With r2SCAN+rVV10, we obtain for YLaO₂H₂ in No. 129 (remark: doubtful: it includes the strain energy of another functional's geometry) a formation energy referenced to the P4/nmm phases of LaOH and YOH of 22.58 meV atom⁻¹.